{"compound": "tetragonal Y2BiO2(101)/trigonal MgAl2C2(0001) interface", "method": "r2SCAN+rVV10", "shortest distance across [Å]": 1.86, "interface dipole [eV]": -0.92}
{"compound": "hexagonal YGa2(11-20)/trigonal SrZn2P2(0001) interface", "method": "r2SCAN+rVV10", "shortest distance across [Å]": 2.47, "interface dipole [eV]": -0.19}
{"compound": "hexagonal Pm(0001)/rhombohedral MgCN2(01-12) interface", "method": "r2SCAN+rVV10", "shortest distance across [Å]": 2.51, "interface dipole [eV]": 0.79}
{"compound": "orthorhombic RuB2(001)/cubic BaZrO3(100) interface", "method": "r2SCAN+rVV10", "shortest distance across [Å]": 2.11, "interface dipole [eV]": 0.07}
{"compound": "rhombohedral As(0001)/rhombohedral MgAl2Se4(0001) interface", "method": "r2SCAN+rVV10", "shortest distance across [Å]": 3.85, "interface dipole [eV]": 0.23}
{"compound": "cubic TiW(110) [bcc (110)]/perovskite KMgH3(110) interface", "method": "r2SCAN+rVV10", "shortest distance across [Å]": 1.85, "interface dipole [eV]": 1.74}
{"compound": "Fm-3m NbN(100) on Fm-3m NaF(100)", "method": "r2SCAN+rVV10", "shortest distance across [Å]": 2.31, "interface dipole [eV]": 2.60}
{"compound": "α-Pt2Si(100)/tetragonal SnO(001) interface", "method": "r2SCAN+rVV10", "shortest distance across [Å]": 2.56, "interface dipole [eV]": 1.64}
{"compound": "orthorhombic RuB2(001)/orthorhombic PdSe2(001) interface", "method": "r2SCAN+rVV10", "shortest distance across [Å]": 2.40, "interface dipole [eV]": -1.26}
{"compound": "orthorhombic Ru5Si3(100)/tetragonal ZrO2(001) interface", "method": "r2SCAN+rVV10", "shortest distance across [Å]": 1.71, "interface dipole [eV]": -0.06}
{"compound": "hexagonal Mo2GaC(10-10)/cubic InP(110) interface", "method": "r2SCAN+rVV10", "shortest distance across [Å]": 2.45, "interface dipole [eV]": -0.03}
{"compound": "orthorhombic ScGe2(010)/tetragonal Ba2CaWO6(110) interface", "method": "r2SCAN+rVV10", "shortest distance across [Å]": 2.03, "interface dipole [eV]": 0.12}